Relaxed structures from a DFT study of the reaction O-InEt2* + H2O → O-InEt(OH)* + C2H6 (co-reactant's ligand exchange; following O-H* + InEt3 → O-InEt2* + C2H6; the grafted In is bonded to two O of the surface) on amorphous InGaZnO4 with 6.9 OH per nm²

They can include metastable forms, forms that only their symmetry keeps from distorting, and reference structures, such as a clean host or a free molecule. Many lattices were held, and may come from another functional. Learned potentials proposed many of the starting structures, and made any amorphous part.

A slab (4 C, 12 Ga, 23 H, 13 In, 55 O and 12 Zn atoms), relaxed in r2SCAN+rVV10 with the first 49 atoms held:
119
Lattice="10.829 0 0 0.3179 10.7511 0 0 0 30" pbc="T T F"
H 6.159 1.301 6.038
H 9.985 6.903 6
O 6.706 1.677 6.732
H 1.831 8.44 6.737
O 10.09 6.826 6.95
O 8.868 9.608 7.05
H 6.772 5.285 7.134
O 2.513 8.651 7.381
H 3.297 10.146 7.561
Zn 3.717 7.121 7.902
Zn 6.086 3.032 8.03
O 6.423 4.947 7.963
O 2.601 5.678 8.016
In 7.698 0.346 8.124
Zn 0.766 6.134 8.088
Ga 9.493 8.29 8.071
O 3.888 10.652 8.162
O 5.386 7.717 8.442
O 4.489 2.702 9.114
O 0.259 7.92 9.051
O 1.716 3.176 9.243
Zn 1.709 9.127 9.236
Ga 4.83 9.322 9.173
O 7.258 2.042 9.269
In 2.622 1.39 9.402
H 9.552 5.044 9.396
O 10.501 5.272 9.447
O 6.345 10.305 9.376
O 8.415 7.617 9.45
In 3.377 4.463 9.578
In 6.727 6.307 9.645
O 9.246 10.389 9.787
O 0.994 0.127 9.881
O 3.435 8.629 10.243
In 5.629 1.426 10.6
O 8.09 4.944 10.619
O 4.987 5.459 10.582
Ga 10.218 0.599 10.681
O 9.913 2.411 10.734
Zn 8.079 2.971 10.749
In 10.23 7.105 10.838
In 7.68 9.351 10.783
In 0.573 3.853 10.89
O 3.678 0.929 11.12
O 2.184 5.177 11.183
Zn 4.381 7.154 11.381
O 6.287 7.765 11.385
O 6.467 2.804 11.964
Zn 2.419 8.977 11.968
O 0.564 8.509 11.884
O 6.577 0.067 11.985
O 1.532 2.309 12.091
O 10.398 5.542 12.215
Zn 5.663 4.573 12.303
Ga 8.674 4.978 12.442
O 9.952 0.349 12.533
O 8.765 8.321 12.457
Ga 2.894 1.195 12.875
O 3.3 7.323 12.913
Ga 7.11 7.547 13.088
Ga 10.282 9.341 13.098
O 8.902 3.289 13.197
O 7.173 5.714 13.229
In 2.286 5.446 13.27
O 3.024 10.111 13.345
In 10.771 2.179 13.456
In 6.543 1.261 13.607
O 4.251 4.618 13.671
O 4.453 1.646 13.895
O 5.999 8.478 14.22
Zn 4.087 8.62 14.17
O 0.956 4.066 14.397
O 1.655 1.379 14.506
Ga 4.716 3.246 14.781
O 1.209 6.638 14.799
O 10.81 9.631 14.852
O 6.595 2.944 15.029
Ga 8.395 3.354 15.003
O 7.434 0.043 15.094
Zn 1.894 10.329 15.221
H 1.774 7.283 15.281
O 9.74 2.125 15.461
O 9.108 4.97 15.51
O 8.4 7.913 15.488
Ga 7.037 9.177 15.59
Ga 0.201 5.274 15.67
O 2.881 8.68 15.747
Zn 9.24 0.323 15.771
In 1.486 2.604 16.163
Zn 10.273 8.414 16.244
O 3.636 3.203 16.312
Ga 8.442 6.372 16.517
H 3.341 8.719 16.595
H 3.667 4.022 16.826
O 1.409 0.675 17.044
H 3.16 6.131 17.043
O 10.281 6.669 17.042
O 0.91 4.321 17.13
O 6.109 9.02 17.155
O 9.954 10.025 17.388
H 0.645 0.429 17.585
O 7.076 6.09 17.634
H 5.957 9.861 17.597
H 6.592 6.925 17.73
H 9.035 3.524 17.976
C 3.428 6.319 18.09
H 4.28 7.009 18.081
H 9.277 9.959 18.069
H 3.794 5.38 18.522
H 1.94 7.854 18.482
In 0.462 5.648 18.774
C 2.248 6.88 18.882
C 9.251 3.363 19.037
H 10.06 2.626 19.078
H 8.361 2.908 19.486
C 9.625 4.665 19.743
H 8.79 5.371 19.707
H 2.527 7.047 19.926
H 9.857 4.491 20.797

A slab (4 C, 12 Ga, 25 H, 13 In, 56 O and 12 Zn atoms), relaxed in r2SCAN+rVV10 with the first 49 atoms held:
122
Lattice="10.829 0 0 0.3179 10.7511 0 0 0 30" pbc="T T F"
H 6.159 1.301 6.038
H 9.985 6.903 6
O 6.706 1.677 6.732
H 1.832 8.44 6.737
O 10.09 6.826 6.95
O 8.868 9.608 7.05
H 6.772 5.285 7.134
O 2.513 8.651 7.381
H 3.297 10.146 7.561
Zn 3.717 7.121 7.902
Zn 6.086 3.032 8.03
O 6.423 4.947 7.963
O 2.601 5.678 8.016
In 7.698 0.346 8.124
Zn 0.766 6.134 8.088
Ga 9.493 8.29 8.071
O 3.888 10.652 8.162
O 5.386 7.717 8.442
O 4.489 2.702 9.114
O 0.259 7.92 9.051
O 1.716 3.176 9.243
Zn 1.709 9.127 9.236
Ga 4.83 9.322 9.173
O 7.258 2.042 9.269
In 2.622 1.39 9.402
H 9.552 5.044 9.396
O 10.501 5.272 9.447
O 8.415 7.617 9.45
O 6.345 10.305 9.376
In 3.377 4.463 9.578
In 6.727 6.307 9.645
O 9.246 10.39 9.787
O 0.994 0.127 9.881
O 3.435 8.628 10.243
In 5.629 1.426 10.6
O 8.09 4.944 10.619
O 4.987 5.459 10.582
Ga 10.218 0.599 10.681
O 9.913 2.411 10.734
Zn 8.079 2.971 10.749
In 10.23 7.105 10.838
In 7.68 9.351 10.783
In 0.573 3.853 10.89
O 3.678 0.929 11.12
O 2.184 5.177 11.183
Zn 4.381 7.154 11.381
O 6.286 7.765 11.385
O 6.467 2.804 11.964
Zn 2.419 8.978 11.968
O 0.569 8.488 11.942
O 6.596 0.096 11.97
O 1.535 2.337 12.207
O 10.4 5.517 12.208
Zn 5.669 4.593 12.299
Ga 8.669 4.969 12.443
O 8.785 8.316 12.374
O 10.017 0.328 12.554
Ga 2.926 1.241 12.849
O 3.278 7.337 12.896
Ga 10.236 9.311 13.14
O 8.89 3.276 13.21
O 7.154 5.704 13.206
Ga 7.168 7.559 13.166
In 2.274 5.443 13.261
O 2.994 10.175 13.299
In 10.756 2.163 13.544
In 6.528 1.332 13.572
O 4.237 4.643 13.66
O 4.42 1.69 13.917
Zn 4.081 8.62 14.126
O 5.937 8.645 14.092
O 0.965 4.065 14.45
O 1.177 6.659 14.713
O 1.561 1.326 14.752
Ga 4.697 3.296 14.799
O 10.711 9.622 14.933
Zn 1.782 10.196 14.888
O 7.421 0.13 14.999
O 6.564 3.009 15.036
Ga 8.37 3.408 15.017
O 8.213 7.859 15.001
H 1.726 7.338 15.169
O 9.116 5.041 15.434
Ga 7.053 9.253 15.431
O 9.687 2.168 15.508
Ga 0.179 5.36 15.635
O 2.802 8.66 15.606
Zn 9.154 0.383 15.839
In 1.438 2.728 16.246
O 3.607 3.271 16.332
Ga 8.421 6.546 16.265
H 3.007 8.761 16.542
Zn 10.573 8.679 16.697
H 3.701 4.063 16.877
O 10.184 6.83 16.969
O 0.825 4.487 17.16
O 6.523 9.132 17.184
O 7.073 6.276 17.42
O 9.355 10.034 17.436
H 6.049 9.915 17.48
H 2.505 6.961 17.626
H 6.631 7.126 17.575
H 8.441 9.766 17.627
H 7.857 3.945 17.726
O 1.319 9.568 17.702
H 1.306 10.636 17.744
O 1.058 1.306 17.767
H 9.202 2.821 17.971
H 0.327 1.615 18.314
C 8.443 3.419 18.487
H 3.224 5.73 18.645
H 1.374 9.26 18.613
C 2.766 6.724 18.663
In 10.733 5.567 18.763
H 7.757 2.721 18.981
H 3.547 7.426 18.981
C 9.039 4.414 19.48
C 1.548 6.735 19.584
H 8.276 5.125 19.809
H 1.171 7.749 19.77
H 9.405 3.9 20.376
H 1.807 6.345 20.573

A slab (4 C, 12 Ga, 25 H, 13 In, 56 O and 12 Zn atoms), relaxed in r2SCAN+rVV10 with the first 49 atoms held:
122
Lattice="10.829 0 0 0.3179 10.7511 0 0 0 30" pbc="T T F"
H 6.159 1.301 6.038
H 9.985 6.903 6
O 6.706 1.677 6.732
H 1.832 8.44 6.737
O 10.09 6.826 6.95
O 8.868 9.608 7.05
H 6.772 5.285 7.134
O 2.513 8.651 7.381
H 3.297 10.146 7.561
Zn 3.717 7.121 7.902
Zn 6.086 3.032 8.03
O 6.423 4.947 7.963
O 2.601 5.678 8.016
In 7.698 0.346 8.124
Zn 0.766 6.134 8.088
Ga 9.493 8.29 8.071
O 3.888 10.652 8.162
O 5.386 7.717 8.442
O 4.489 2.702 9.114
O 0.259 7.92 9.051
O 1.716 3.176 9.243
Zn 1.709 9.127 9.236
Ga 4.83 9.322 9.173
O 7.258 2.042 9.269
In 2.622 1.39 9.402
H 9.552 5.044 9.396
O 10.501 5.272 9.447
O 8.415 7.617 9.45
O 6.345 10.305 9.376
In 3.377 4.463 9.578
In 6.727 6.307 9.645
O 9.246 10.39 9.787
O 0.994 0.127 9.881
O 3.435 8.628 10.243
In 5.629 1.426 10.6
O 8.09 4.944 10.619
O 4.987 5.459 10.582
Ga 10.218 0.599 10.681
O 9.913 2.411 10.734
Zn 8.079 2.971 10.749
In 10.23 7.105 10.838
In 7.68 9.351 10.783
In 0.573 3.853 10.89
O 3.678 0.929 11.12
O 2.184 5.177 11.183
Zn 4.381 7.154 11.381
O 6.286 7.765 11.385
O 6.467 2.804 11.964
Zn 2.419 8.978 11.968
O 0.577 8.481 11.917
O 6.603 0.09 11.968
O 1.531 2.329 12.101
O 10.381 5.521 12.214
Zn 5.668 4.587 12.294
Ga 8.65 4.976 12.441
O 8.786 8.328 12.398
O 9.993 0.323 12.548
Ga 2.893 1.218 12.86
O 3.312 7.335 12.915
Ga 10.281 9.305 13.133
O 8.88 3.269 13.197
In 2.317 5.443 13.241
O 7.138 5.711 13.208
Ga 7.146 7.574 13.176
O 2.959 10.152 13.336
In 10.753 2.172 13.446
In 6.549 1.296 13.576
O 4.246 4.602 13.668
O 4.451 1.632 13.895
O 5.913 8.651 14.146
Zn 4.035 8.672 14.158
O 0.937 4.069 14.399
O 1.66 1.446 14.53
O 1.189 6.656 14.64
Ga 4.692 3.228 14.78
O 10.786 9.623 14.914
O 7.478 0.103 15.029
Ga 8.377 3.347 15.002
O 8.171 7.806 15.012
O 6.572 2.959 15.054
H 1.703 7.387 15.054
Zn 1.846 10.408 15.145
O 9.749 2.157 15.493
O 9.082 4.979 15.455
Ga 10.978 5.358 15.529
Ga 7.067 9.239 15.467
O 2.728 8.729 15.656
Zn 9.258 0.327 15.769
In 1.414 2.715 16.157
O 3.584 3.209 16.304
Ga 8.412 6.506 16.263
H 2.856 8.511 16.588
Zn 10.834 8.626 16.62
H 4.981 5.635 16.71
H 3.28 6.176 16.66
H 3.637 4.051 16.775
O 10.209 6.801 16.801
O 1.261 0.83 17.104
O 0.938 4.569 17.089
C 4.219 6.23 17.223
H 4.578 7.262 17.174
O 6.682 9.104 17.257
O 9.794 10.085 17.461
H 6.272 9.904 17.602
H 0.489 0.685 17.668
O 7.331 6.296 17.682
H 6.889 7.149 17.822
H 8.939 9.8 17.812
O 1.4 7.965 17.999
In 0.467 6.072 18.473
C 4.049 5.782 18.67
H 1.571 8.569 18.73
H 3.657 4.761 18.751
H 5.006 5.802 19.196
H 3.361 6.444 19.209
H 8.585 5.035 19.707
H 9.677 3.652 19.758
C 9.399 4.575 20.275
C 10.593 5.516 20.427
H 0.592 5.051 20.968
H 10.324 6.434 20.954
H 9.002 4.292 21.256

A slab (4 C, 12 Ga, 25 H, 13 In, 56 O and 12 Zn atoms), relaxed in r2SCAN+rVV10 with the first 49 atoms held:
122
Lattice="10.829 0 0 0.3179 10.7511 0 0 0 30" pbc="T T F"
H 6.159 1.301 6.038
H 9.985 6.903 6
O 6.706 1.677 6.732
H 1.831 8.44 6.737
O 10.09 6.826 6.95
O 8.868 9.608 7.05
H 6.772 5.285 7.134
O 2.513 8.651 7.381
H 3.297 10.146 7.561
Zn 3.717 7.121 7.902
Zn 6.086 3.032 8.03
O 6.423 4.947 7.963
O 2.601 5.678 8.016
In 7.698 0.346 8.124
Zn 0.766 6.134 8.088
Ga 9.493 8.29 8.071
O 3.888 10.652 8.162
O 5.386 7.717 8.442
O 4.489 2.702 9.114
O 0.259 7.92 9.051
O 1.716 3.176 9.243
Zn 1.709 9.127 9.236
Ga 4.83 9.322 9.173
O 7.258 2.042 9.269
In 2.622 1.39 9.402
H 9.552 5.044 9.396
O 10.501 5.272 9.447
O 6.345 10.305 9.376
O 8.415 7.617 9.45
In 3.377 4.463 9.578
In 6.727 6.307 9.645
O 9.246 10.389 9.787
O 0.994 0.127 9.881
O 3.435 8.629 10.243
In 5.629 1.426 10.6
O 8.09 4.944 10.619
O 4.987 5.459 10.582
Ga 10.218 0.599 10.681
O 9.913 2.411 10.734
Zn 8.079 2.971 10.749
In 10.23 7.105 10.838
In 7.68 9.351 10.783
In 0.573 3.853 10.89
O 3.678 0.929 11.12
O 2.184 5.177 11.183
Zn 4.381 7.154 11.381
O 6.287 7.765 11.385
O 6.467 2.804 11.964
Zn 2.419 8.977 11.968
O 0.568 8.506 11.883
O 6.559 0.057 11.998
O 1.544 2.315 12.085
O 10.39 5.544 12.216
Zn 5.636 4.539 12.287
Ga 8.668 4.969 12.443
O 9.947 0.342 12.528
O 8.762 8.314 12.451
Ga 2.922 1.226 12.896
O 3.302 7.317 12.918
Ga 7.115 7.53 13.077
Ga 10.277 9.334 13.089
O 8.917 3.288 13.202
O 7.163 5.699 13.238
In 2.285 5.424 13.265
O 3.071 10.112 13.334
In 10.778 2.171 13.441
In 6.493 1.264 13.621
O 4.225 4.585 13.626
O 4.448 1.727 13.934
Zn 4.102 8.625 14.154
O 6.004 8.377 14.286
O 0.964 4.039 14.394
O 1.637 1.342 14.485
O 1.217 6.61 14.815
O 10.82 9.612 14.837
Ga 4.752 3.343 14.901
Ga 8.42 3.324 15.008
O 7.433 0.005 15.065
O 6.633 2.901 15.05
Zn 1.9 10.293 15.187
H 5.146 5.821 15.286
H 1.798 7.246 15.291
O 9.764 2.096 15.46
O 9.132 4.937 15.544
O 8.458 7.883 15.463
Ga 7.09 9.138 15.594
Zn 9.238 0.297 15.742
Ga 0.235 5.227 15.68
O 2.886 8.646 15.734
O 5.122 5.223 16.047
In 1.463 2.53 16.168
Zn 10.329 8.396 16.239
O 3.577 3.051 16.358
Ga 8.513 6.369 16.515
H 3.291 8.691 16.608
H 5.864 5.498 16.659
H 3.611 3.868 16.875
O 1.384 0.592 17.029
O 0.886 4.253 17.144
O 10.317 6.662 17.075
O 6.323 8.944 17.246
O 9.935 10.001 17.369
H 0.608 0.335 17.548
O 7.064 6.16 17.583
H 5.998 9.761 17.635
H 2.556 6.844 17.731
H 6.702 7.052 17.752
H 8.863 3.638 18.042
H 9.233 9.911 18.021
In 0.492 5.599 18.785
C 2.382 6.653 18.798
H 3.623 4.858 18.928
H 9.936 2.664 19.026
C 9.156 3.43 19.076
H 4.504 6.348 19.237
H 2.28 7.625 19.29
C 3.539 5.849 19.387
H 8.286 2.991 19.578
C 9.634 4.69 19.795
H 8.839 5.442 19.826
H 3.418 5.69 20.463
H 9.908 4.473 20.831
